Simulation summary

According to DFT-r2SCAN, half-Heusler LuNiBi in F-43m has a largest longitudinal e of 0.29 C/m², a largest longitudinal d of 2.8 pC/N, a largest shear d of 4.8 pC/N, a size of hydrostatic d of 0.0 pC/N, a largest longitudinal g of 12.8 mV m/N and a largest thickness coupling k2 of 0.2 %. According to DFT-r2SCAN, BeCdSi2P4 in I-4 has a largest longitudinal e of 0.07 C/m², a largest longitudinal d of 0.5 pC/N, a largest shear d of 1.4 pC/N, a size of hydrostatic d of 0.0 pC/N, a largest longitudinal g of 5.3 mV m/N and a largest thickness coupling k2 of 0.0 %.